When YRuIn (P21/m) is calculated with r²SCAN, the distance between the nearest ruthenium and indium atoms is 2.73 Å and the distance between the nearest yttrium and ruthenium atoms is 2.95 Å.

When LaAg5 (P6/mmm) is calculated with r²SCAN, the volume-normalized absorption cross section of a small nanosphere in water (400–700 nm) is 35 μm²/μm³ and the volume-normalized absorption cross section of a small nanosphere in water (700–1350 nm) is 4.9 μm²/μm³.

We ran r²SCAN on YMg2Ti3S8 (R-3m) and found that its B/G is 2.58, its longitudinal wave speed c_L is 6.13 km/s, its transverse elastic wave velocity v_t is 3.10 km/s, its average speed of sound is 3.47 km/s, its T_D is 374 K and its κ_L,min is 0.90 W/(m K).

When Co2ScSbO6 (R3) is calculated with r²SCAN+U shifted to the HSE06 gap, the threshold energy for direct absorption of 1 per micrometer is 4.25 eV, the calculated onset–gap separation (E_onset − E_gap) is 0.58 eV, the threshold energy for direct absorption of 10 per micrometer is 4.96 eV, the direct-transition absorption coefficient α(589 nm) is 0.00 per μm and the η_max of an ideal 0.5 μm thick solar cell (direct transitions only) is 0.0 %.